Computed values

a-ZrO2/a-Al2O3 interface with a nearby oxygen vacancy, layer: amorphous Al2O3, distance from interface 1: 1.9 Å, bonded atoms: 3 Al, Fermi level: VBM of a-ZrO2, reference: O2 molecules; HISS (remark: one site in one model; not converged with the cell's size; a lower structure may be missing; not checked against measurements); E^f (q = +2): -3.72 eV
amorphous In-Ga-Zn oxide (In:Ga:Zn = 1:4:1), Ga atom (bonded to 5 O; 3.40 Å from the defect) at an O vacancy holding two H (charge 0; as two H on metals; the missing O was bonded to 3 Ga and 1 Zn; nearest metals Ga at 1.7 Å, Ga at 2.0 Å, Ga at 2.4 Å, Zn at 2.7 Å and Ga at 3.5 Å); DFT (r2SCAN) (remark: not checked against measurements; a learned potential made the glass; with the core hole its sign may differ); initial-state ΔBE(Ga 1s) vs. the Ga mean in the defect-free film: -0.20 eV; defect-induced initial-state shift in the Ga 1s binding energy of the same atom: 0.04 eV
the reaction Ru(Me-amd)2(CO)2(g) + 1/2 CH3OH(g) → Ru(s) + 4 HCN(g) + 5/2 CO(g) + 4 CH4(g), Me-amd: N,N'-dimethylacetamidinate; RPBE//rev-vdW-DF2 (remark: this method missed its lab check, putting depositions too far uphill); ZPE-uncorrected reaction energy (electronic energies only): 3.71 eV; Gibbs free energy of reaction at 200 °C and 1 bar partial pressure of each gas: -3.35 eV; Gibbs free energy of reaction at 300 °C and 1 bar partial pressure of each gas: -4.64 eV; Gibbs free energy of reaction at 400 °C and 1 bar partial pressure of each gas: -5.93 eV
an extra Ni atom in borophosphosilicate glass with three B and two P to 14 Si, charge 0, mean over cells; DFT (r2SCAN) (remark: not checked against measurements; the glass is a bond-switching model; an electronic state is unsure); E_m (10 Å, from lowest-energy site): 1.81 eV
NiAl (space group Pm-3m), Ca substituting for Ni, chemical potentials bounded by the elemental phases or spontaneous vacancy formation, competing compounds not considered; DFT (r2SCAN) (remark: not checked against measurements; may not be converged with the cell's size); solution energy of Ca under Ni-rich conditions, relative to bulk Ca: 4.23 eV; solution energy of Ca under Al-rich conditions, relative to bulk Ca: 3.18 eV
unsupported 6-cation-layer ZrO2 (111) slab cleaved from the monoclinic P21/c phase, bare, doped with 2 N for O and 1 O vacancy per 49 Å² cell, dopants in the second cation layer; r²SCAN+rVV10 (remark: not checked against measurements; includes a lasting rearrangement of the host; includes a move of the O vacancy to the surface); mean bond-vector displacement upon doping in cation plane 1 from the face nearest the dopants: 0.67 Å; mean bond-vector displacement upon doping in cation plane 2 from the face nearest the dopants: 0.24 Å; mean bond-vector displacement upon doping in cation plane 3 from the face nearest the dopants: 0.06 Å; mean bond-vector displacement upon doping in cation plane 4 from the face nearest the dopants: 0.02 Å; mean bond-vector displacement upon doping in cation plane 5 from the face nearest the dopants: 0.01 Å; mean bond-vector displacement upon doping in cation plane 6 from the face nearest the dopants: 0.00 Å
Mg and Si co-doped wurtzite Al0.75Sc0.25N (8.33% and 8.33% of cation sites, respectively), no applied stress, one quasirandom Al28Sc12Si4Mg4N48 supercell, lowest-energy route found for polarity inversion of 48 f.u., path unconstrained; DFT-LDA (remark: not checked against measurements); switching barrier E_b: 61.2 meV per formula unit
clean β-Mo2N(001), ordered monolayer of the thiol C12H26S (R-SH → RS* + ½ H2, R = dodecyl), areal density 5.54 nm⁻², 1-molecule supercell; r²SCAN+rVV10 on rev-vdW-DF2 geometries (remark: not checked against measurements; r2SCAN+rVV10's magnetism here may be an artefact; the uncoated surface has a lower, rebuilt form); ΔE_rxn per molecule (vs uncoated surface + gas, negative if favourable): -3.06 eV
interstitial hydrogen close to the interface of a-Al2O3 on 1L MoS2, 0.4 Å on the monolayer MoS2 side of interface 2, bonded to 1 oxygen at charge +1 but to 1 aluminum at charge -1; HSE06+D3(BJ) (remark: one site in one model; a metastable level; not converged with the cell's size; its depth differs with its charge; this method missed its lab check); 0/-1 transition energy above the valence-band top of single-layer MoS2: 0.49 eV; (0/-1) transition level below the conduction band minimum of monolayer MoS2: 1.63 eV; thermodynamic transition level ε(0/-1) relative to the valence band maximum of amorphous Al2O3: 1.61 eV; thermodynamic transition level (0/-1), energy below the conduction band minimum of amorphous Al2O3: 3.82 eV
amorphous oxide of In and Zn in the atomic ratio 5:1, In atom (with a share of the trapped electrons; neighbours O at 2.12, 2.13, 2.23 and 2.34 Å; nearest metal In at 2.90 Å; 1.53 Å from the defect) at an O vacancy (charge 0; the missing O was bonded to 3 In; nearest metals In at 1.5 Å, In at 1.9 Å, In at 2.7 Å, In at 2.8 Å and Zn at 2.9 Å); LAK ΔSCF on r²SCAN geometries (remark: not checked against measurements; a learned potential made the glass); In 3d core-level binding energy shift relative to the In average in the defect-free film: 0.16 eV
monoclinic HfO2 (space group P21/c), Ca substituting for Hf adjacent to N substituting for O, charge -2, spin 1/2, on the O site with 4 Hf at a mean 2.20 Å, about C1 symmetry, nucleus: N with 3 Hf at 2.14 to 2.19 Å and 1 Ca at 2.48 Å, part of the defect and with the most spin; hybrid DFT (HSE06); site-projected net spin of p character (PAW sphere): 0.525 electrons
gaseous InF2Cl, name: chlorodifluoroindium; binary-encounter-Bethe (BEB) theory on G0W0 levels//ωB97X-D3(BJ) (remark: not checked against measurements); total electron impact ionisation cross-section at 15 eV: 0.493 Å²; total electron impact ionisation cross-section at 20 eV: 2.31 Å²; total electron impact ionisation cross-section at 30 eV: 5.01 Å²; total electron impact ionisation cross-section at 50 eV: 7.88 Å²; total electron impact ionisation cross-section at 70 eV: 8.90 Å²; total electron impact ionisation cross-section at 100 eV: 9.20 Å²
InAlP2 (P-4m2) with 6.25% O substitution for P (1.4×10²¹ cm⁻³), ordered alloy phase, periodic dopants in the neutral charge state, undoped r2SCAN lattice vectors, spin-orbit effects omitted; LAK on r²SCAN geometries (remark: not checked against measurements); magnetic moment per dopant atom: 1 μB; local magnetic moment of O: 0.09 μB; spin moment on the atoms adjacent to O: 0.27 μB
amorphous In-Ga-Zn oxide (In:Ga:Zn = 3:2:1), In atom (neighbours O at 2.07, 2.11, 2.20, 2.23 and 2.36 Å; H at 1.79 Å; nearest metal Ga at 2.92 Å; 1.79 Å from the defect) at interstitial H (charge -1; as H on metal; nearest metals In at 1.8 Å, Ga at 2.0 Å, Zn at 2.0 Å, Ga at 2.8 Å and Ga at 3.1 Å); HSE06 ΔSCF on r²SCAN geometries (remark: not checked against measurements; a learned potential made the glass; usually not the lowest form at this charge; without the cell's charged background, about 0.2 eV higher per unit of positive charge); In 3d core-level binding energy shift relative to the In average in the defect-free film: 0.04 eV
NbB2 (space group P6/mmm), Ge substituting for Nb; RPBE on r²SCAN geometries (remark: not checked against measurements); solution energy of Ge relative to bulk Ge and bulk Nb: 4.94 eV
alpha-GaN, Ag at an interstitial site, charge +1, atom: N with 3 Ga at 1.87 to 1.95 Å and 1 Ag at 2.06 Å, 2.1 Å from the defect; DFT (r2SCAN); net Bader charge on N in the ground state: -1.53 e; Bader charge difference Δq of N (defective minus pristine crystal): 0.08 e